HSE06 run on HfSi2(010)/Si(001) contact with Sb dopant atoms on interfacial Si sites, impurity sheet density 1.69×10¹⁴ cm⁻² (remark: the contact is strongly strained; an idealized interface; the same calculation in r2SCAN failed its lab check) finished: segregation energy (from the interior of Si) = -0.87 eV, segregation energy (from the interior of HfSi2) = 0.09 eV, partition energy (inside HfSi2 less inside Si) = -0.96 eV
r²SCAN run on WSi2(110)/Si(001) contact with C dopant atoms on interfacial Si sites, impurity sheet density 0.56×10¹⁴ cm⁻² (remark: another sort of site lies lower; an idealized interface; this method failed its lab check) finished: segregation energy (from the interior of Si) = -0.74 eV, segregation energy (from the interior of WSi2) = -2.97 eV, shift of the electron barrier (doped less clean) = -0.01 eV
HSE06 run on Sn-for-Si substitution at the C49-TiSi2(010)//Si(001) interface, impurity sheet density 1.69×10¹⁴ cm⁻² (remark: the contact is strongly strained; an idealized interface; the same calculation in r2SCAN failed its lab check) finished: segregation energy (from the interior of Si) = -0.30 eV, segregation energy (from the interior of C49-TiSi2) = -1.54 eV, partition energy (inside C49-TiSi2 less inside Si) = 1.24 eV
r²SCAN run on NiSi(010) film on Si(001) substrate, Ti on the Ni site at the interface, impurity sheet density 1.69×10¹⁴ cm⁻² (remark: another sort of site lies lower; an idealized interface; this method failed its lab check) finished: segregation energy (from the interior of NiSi) = -1.03 eV, shift of the electron barrier (doped less clean) = 0.02 eV
HSE06 run on NiGe(101)/Ge(111) contact with Sb dopant atoms on interfacial Ge sites, impurity sheet density 1.79×10¹⁴ cm⁻² (remark: the reference site may not be converged; an idealized interface; the same calculation in r2SCAN failed its lab check) finished: segregation energy (from the interior of Ge) = -1.31 eV, segregation energy (from the interior of NiGe) = -0.54 eV, partition energy (inside NiGe less inside Ge) = -0.77 eV
r²SCAN run on Hf occupying the Si site at the SiO2/Si(001) boundary, graded model, impurity sheet density 0.42×10¹⁴ cm⁻² (remark: a nearly equal site gives another shift; an idealized interface; this method failed its lab check) finished: segregation energy (from the interior of Si) = -3.72 eV, potential step from the dopant (rise of SiO2's bands against Si's) = 0.12 eV
r²SCAN run on Sn substituting for Al or In at the In0.5Al0.5As/InP(001) interface, impurity sheet density 1.43×10¹⁴ cm⁻² finished: segregation energy (from the interior of InP) = -0.13 eV, segregation energy (from the interior of In0.5Al0.5As) = -0.02 eV, partition energy (inside In0.5Al0.5As less inside InP) = -0.10 eV
r²SCAN run on interstitial H at the TiC(111)/4H-SiC(0001) interface, impurity sheet density 0.76×10¹⁴ cm⁻² (remark: a nearly equal site gives another shift; the reference site may not be converged; an idealized interface; this method failed its lab check on Si and Ge) finished: segregation energy (from the interior of 4H-SiC) = -2.25 eV, segregation energy (from the interior of TiC) = -0.64 eV
r²SCAN run on Sn substituting for Ga or In at the In0.25Ga0.75N/GaN(0001) interface, impurity sheet density 2.85×10¹⁴ cm⁻² finished: segregation energy (from the interior of GaN) = -0.29 eV, segregation energy (from the interior of In0.25Ga0.75N) = -0.02 eV, partition energy (inside In0.25Ga0.75N less inside GaN) = -0.26 eV
r²SCAN run on PtSi(110)/Si(111) contact with Se dopant atoms on interfacial Si sites, impurity sheet density 0.65×10¹⁴ cm⁻² (remark: an idealized interface; this method failed its lab check) finished: segregation energy (from the interior of Si) = -1.88 eV, segregation energy (from the interior of PtSi) = -2.42 eV, shift of the electron barrier (doped less clean) = -0.06 eV
r²SCAN run on In_Si substitutional impurity at the NiSi2(001)∥Si(001) interface, impurity sheet density 0.84×10¹⁴ cm⁻² (remark: an idealized interface; this method failed its lab check) finished: segregation energy (from the interior of Si) = -0.81 eV, segregation energy (from the interior of NiSi2) = -0.22 eV, shift of the electron barrier (doped less clean) = 0.00 eV
HSE06 run on InAs on GaSb(001) with H incorporated interstitially at the interface, impurity sheet density 1.33×10¹⁴ cm⁻² finished: segregation energy (from the interior of GaSb) = -0.02 eV, segregation energy (from the interior of InAs) = -0.04 eV, partition energy (inside InAs less inside GaSb) = 0.03 eV